Computed values

Within rVV10, InGeCrF₆ (P3, #143) (ε_[112̄0] = -1.5%, uniaxial) is found to have a maximum spin magnetic moment on a single atom of 2.471 μB, an E(ε) − E(0) of 0.465 meV per atom and a stress along the uniaxial loading direction (positive for tension) of -0.608 GPa.
Co₂GeS₄ (I4̄2m, #121) was studied in r²SCAN0 (remark: doubtful: it relaxed to a cell whose proportions differ from the given one's by over 8%), where its maximum spin magnetic moment on a single atom equals 2.625 μB.
Within DFT (PBEsol), NaFeO₆Cl (P312, #149) is found to have a maximum spin magnetic moment on a single atom of 1.567 μB.
Within AM05, NiPtF₆ (R3̄, #148) is found to have a maximum spin magnetic moment on a single atom of 1.584 μB.